First-principles data

Q: What does SCAN+rVV10 give for ordered Mg0.5Cd0.5Se (P1, No. 1)?
A: The heat of formation is -0.99 eV/atom.

Q: What does LDA give for AuBa2Cu (Amm2, No. 38)?
A: The heat of formation is -0.35 eV/atom.